amorphous HfO2 with 6.7 OH/nm², reaction [C2H5S]* + HfCl4 → Cl* + [C2H5S]HfCl3 at a full inhibitor layer of ethanethiol (bound by EtSH + OH* → C2H5S* + H2O; 3.3 per nm²), in-plane cell area 1.19 nm²
functional: HSE06-D3(BJ)//r2SCAN+rVV10
remark: not checked against measurements; in the adsorbed product the ligand only bridges to the surface; one patch of a glass that a learned potential made
adsorbed-product state energy with respect to the isolated reactants: -1.44 eV

a-Si3N4 slab terminated by NH2 (4.3 nm⁻²) and NH (4.3 nm⁻²), reaction N-H* + AlHMe2 → N-AlMe2* + H2 (AlHMe2 = hydridodimethylaluminium), 10 Pa gas pressure, 1.16 nm² cell
functional: transition-state theory on HSE06-D3(BJ)//r2SCAN+rVV10
remark: r2SCAN+rVV10 missed its lab check on sticking probabilities; a higher saddle may lie on the way; its edge-sharing tetrahedra may be unusually reactive; one patch of a glass that a learned potential made; the slab has a lower form
Arrhenius activation energy of the surface reaction starting from the adsorbed state at 250 °C: 0.70 eV
log10(k/s⁻¹) from the adsorbed state at 250 °C: 6.3
log10 of the backward rate constant (s⁻¹) at 250 °C: 10.9
log10 of the reaction probability per surface collision at 250 °C: 0.0

solid Zn(C11H25NPSe)2 (C11H25NPSe has SMILES CC(C)N=P([Se-])(C(C)(C)C)C(C)(C)C), molecular crystal, space group P21
functional: PBE0-D4//rev-vdW-DF2
remark: the same calculation in rev-vdW-DF2 missed its lab check on differences between like compounds; melting and decomposition are ignored; this method overstates metal-organics' vapor pressures, on average over tenfold
common logarithm of the equilibrium vapor pressure in Pa at 25 °C: -5.1
common logarithm of the equilibrium vapor pressure in Pa at 200 °C: 3.0
common logarithm of the equilibrium vapor pressure in Pa at 250 °C: 4.4
common logarithm of the equilibrium vapor pressure in Pa at 300 °C: 5.4
solid–vapour equilibrium temperature at 1 Torr: 443 K

low-density non-crystalline InGaZnO4 (mass density 5.24 g/cm³), O atom (bonded to 1 In, 1 Ga and 2 Zn; 2.54 Å from the defect) at an O vacancy holding two H (charge +2; as one H on metal and a hydroxyl; the missing O was bonded to 2 Ga and 1 Zn; nearest metals Ga at 1.8 Å, Zn at 2.0 Å, Ga at 2.7 Å, Zn at 3.1 Å and Zn at 3.6 Å)
functional: LAK on r2SCAN geometries
remark: such values missed their lab check; a learned potential made the glass
C_Q (e²qQ/h) of ¹⁷O: 1.03 MHz

Ru2 cluster on Ir(111), lowest-energy 3D or upright configuration
functional: r2SCAN+rVV10
shortest intracluster Ru–Ru distance: 2.15 Å
minimum distance to surface Ir atoms: 2.42 Å
cluster net charge from Bader analysis: 0.34 e
μ_spin(cluster), Hirshfeld: 2.5 μ_B
cluster–substrate binding energy excluding the relaxation of the detached cluster (positive = bound): 4.83 eV

the reaction CHNH2* → CNH2* + H* on Si-terminated C54-TiSi2(111)
functional: harmonic transition-state theory on r2SCAN+rVV10//rev-vdW-DF2
remark: the same calculation in rev-vdW-DF2 missed its lab check on barriers
decadic logarithm of the forward rate coefficient in s⁻¹ at 200 °C: 5.3
decadic logarithm of the forward rate coefficient in s⁻¹ at 300 °C: 6.8
decadic logarithm of the forward rate coefficient in s⁻¹ at 400 °C: 7.8
log10 kb (s⁻¹ per site, unit coverages) at 300 °C: 8.9

reaction 10/3 RhAl(s) + [RhCl(CO)2]2(g) → 4/3 Al2O3(s) + 16/3 Rh(s) + 4 C(s) + 1/3 [AlCl3]2(g)
functional: r2SCAN+rVV10//rev-vdW-DF2
remark: this method missed its lab check, putting depositions too far uphill
ZPE-uncorrected reaction energy (electronic energies only): -11.53 eV
reaction free energy at 200 °C with each gas at 1 bar: -9.98 eV
reaction free energy at 300 °C with each gas at 1 bar: -9.66 eV
reaction free energy at 400 °C with each gas at 1 bar: -9.35 eV

amorphous In-Ga-Zn-O (In:Ga:Zn = 2:1:1), O atom (bonded to 3 In and 1 Zn; 3.62 Å from the defect) at interstitial H (charge -1; as H on metal; nearest metals Ga at 1.6 Å, Zn at 2.4 Å, In at 2.7 Å, In at 3.3 Å and In at 3.3 Å)
functional: LAK on r2SCAN geometries
remark: such values missed their lab check; a learned potential made the glass; usually not the lowest form at this charge
C_Q (e²qQ/h) of ¹⁷O: -2.77 MHz

amorphous Ga-Zn oxide (Ga:Zn = 2:1), Ga atom (bonded to 5 O; 3.85 Å from the defect) at interstitial H (charge -1; as a hydroxyl; nearest metals Ga at 2.5 Å, Ga at 2.5 Å, Zn at 2.6 Å, Zn at 2.7 Å and Ga at 3.1 Å)
functional: r²SCAN
remark: not checked against measurements; a learned potential made the glass; metals trap two of the electrons, and in HSE06 such forms are almost never as stable as charge +1; includes a lasting rearrangement of the glass; without the cell's charged background, about 0.2 eV higher per unit of positive charge; with the core hole its sign may differ
initial-state contribution to the Ga 1s binding energy shift from the average over Ga atoms in the defect-free film: -0.11 eV
initial-state chemical shift of the Ga 1s XPS binding energy from the same atom's defect-free value: 0.04 eV

tungsten disilicide (WSi2) (space group I4/mmm, #139), C11b phase, under uniaxial tensile stress along [001]
functional: r²SCAN
remark: past the first instability in r2SCAN
true stress at 10% tensile strain: 34.3 GPa
true stress at 12.5% tensile strain: 37.4 GPa
true stress at 15% tensile strain: 38.8 GPa
true stress at 17.5% tensile strain: 39.2 GPa
true stress at 20% tensile strain: 38.1 GPa

TaCl4 on N-terminated ε-TaN(10-11)
functional: optB88-vdW//rev-vdW-DF2
remark: the same calculation in rev-vdW-DF2 missed its lab check on binding energies
ΔG_ads (harmonic approximation, 200 °C, 10 Pa): -3.69 eV
ΔG_ads (harmonic approximation, 300 °C, 10 Pa): -3.39 eV
ΔG_ads (harmonic approximation, 400 °C, 10 Pa): -3.10 eV

an isolated pair of neutral He and B atoms, lowest electronic state found, the interaction energy over the bare nuclei's repulsion
functional: scalar-relativistic r2SCAN
remark: not checked against measurements
screening function at an interatomic distance of 0.05 Å: 0.772
screening function at an interatomic distance of 0.07 Å: 0.703
screening function at an interatomic distance of 0.1 Å: 0.619
screening function at an interatomic distance of 0.125 Å: 0.564
screening function at an interatomic distance of 0.15 Å: 0.518
screening function at an interatomic distance of 0.2 Å: 0.441